First-principles data

Task: estimate the DD-PBE0 on HSE06 geometries result for a Mg_Zr-Ta_Zr pair in monoclinic ZrO2 [P21/c] (charge 0, spin 1/2, about C1 symmetry, nucleus: Zr with 7 O at 2.06 to 2.26 Å, 2.26 Å from the atom with the most spin) (remark: this charge is never the stable one; the isotropic part lacks core polarization).
Answer: axial ⁹¹Zr hyperfine coupling b (A∥ = a + 2b) 0.41 MHz